Simulation summary

We ran r²SCAN+SOC on a freestanding sheet of AgCdSb3 [I4mm] (3-layer-thick film) and found that its theoretical band gap is 0.00 eV.
When the (100) surface of MoGe2 [Pnma] (9.5 Å film) is calculated with WC, the theoretical band gap is 0.00 eV. In the lab, bulk MoGe2 (phase not stated) shows a band gap of 0 eV (metallic, no gap).
We ran DFT (PBE) on the (110) MoSi2-type HfPd2 surface (film 12.1 angstroms in thickness) and found that its theoretical band gap is 0.00 eV.
When KNa2AuO [P4/mmm] is calculated with DFT (PBEsol), the theoretical band gap is 0.55 eV.
When ordered Si2.5Ge0.5N4 [R-3m] is calculated with DFT (PBE), the theoretical band gap is 2.39 eV.
We ran PBEsol+D3(BJ) on the (11-20) CuGaOS surface [P3m1] (film 5.2 angstroms in thickness) and found that its theoretical band gap is 0.00 eV.
We ran BLYP on the (100) surface of PdNi2 [Immm] (5.3 Å film) and found that its theoretical band gap is 0.00 eV.
When Rh3Co2Ru7 [P-62m] is calculated with DFT (PBEsol), the theoretical band gap is 0.00 eV.